We ran r2SCAN on Zr$_2$IrSi$_2$ [Immm] and found that its volume is 16.7 Å³ per atom.
When Y3Cu2Au [P-3m1] is calculated with r2SCAN, the nearest neighbours (Y–Cu) is 2.94 Å and the nearest neighbours (Y–Au) is 3.04 Å.
When Zr$_8$Co$_3$Au [C222] is calculated with r2SCAN, the magnetisation is 0.051 T and the spin polarisation at Fermi level is -6 %.
We ran r2SCAN on Y$_2$Rh$_5$Sb$_3$ [Cmc2$_1$] and found that its states at the Fermi level per eV per atom of its element (Y 4d) is 0.61, its states at the Fermi level per eV per atom of its element (Rh 4d) is 0.65, its states at the Fermi level per eV per atom of its element (Sb 5s) is 0.031 and its states at the Fermi level per eV per atom of its element (Sb 5p) is 0.38.